{"compound": "(1 1 0) beta-tin surface", "space_group": "#141", "system": "8.4 Å film", "method": "DFT-PBE", "remark": "doubtful", "density of states within about 0.2 eV of the Fermi level [states/eV per atom]": 0.654}
{"compound": "GaInSeTe", "system": "point defect Se_Te× in a sheet, 36-atom cell", "method": "DFT-PBE", "remark": "doubtful", "ionization energy [eV]": 5.8}
{"compound": "(1 0 0) ordered Ge₀.₅Si₀.₅O₂ surface", "space_group": "#113", "system": "6.5 Å film", "method": "DFT-PBE", "mean distance to the nearest neighbour [Å]": 1.773, "distance between the film's outermost nuclei [Å]": 6.260, "shortest distance between two atoms [Å]": 1.712}
{"compound": "InSbSeTe2", "space_group": "R3m", "method": "DFT (LDA)", "volume [Å³ per atom]": 29}
{"compound": "(0 1 0) ordered In₀.₈Al₀.₂Sb surface", "space_group": "#8", "system": "6.9 Å film", "method": "vdW-DF-C09", "remark": "doubtful: it includes the strain energy of another functional's geometry", "surface energy [J/m²]": 0.6}
{"compound": "(1 0 0) CuCsO surface", "space_group": "#63", "system": "5.9 Å film", "method": "DFT-PBEsol", "mean distance to the nearest neighbour [Å]": 2.148, "distance between the film's outermost nuclei [Å]": 3.312, "shortest distance between two atoms [Å]": 1.819}
{"compound": "Sc2Pt", "space_group": "Pnma", "system": "(001) surface, 4.1 Å film", "method": "DFT-PBEsol", "density of states within about 0.4 eV of the Fermi level [states/eV per atom]": 0.877}
{"compound": "(0 0 1) Pt₂Mo surface", "space_group": "#71", "system": "12.4 Å film", "method": "MEAM (force field)", "surface energy [J/m²]": 2.7}
{"compound": "ordered Ga₀.₅Al₀.₅N", "space_group": "#156", "system": "point defect Mg_Al, 1 in 9", "method": "HSE06+D3(BJ)", "remark": "doubtful", "net spin moment of the cell [μB]": 0.250, "largest spin moment on one atom [μB]": 0.065}
{"compound": "Pt₂Ge", "space_group": "#157", "system": "point defect Sb_Ge (site 2 of 2), 1 in 9", "method": "DFT-PBEsol", "density of states within about 0.4 eV of the Fermi level [states/eV per atom]": 0.195}
{"compound": "G-phase Al₁₂Mn", "method": "DFT-r2SCAN", "density of states within about 0.4 eV of the Fermi level [states/eV per atom]": 0.269}
{"compound": "half-Heusler CoZrSb", "space_group": "#216", "method": "MACE-MPA-0 (machine-learned potential)", "volume [Å³ per atom]": 19}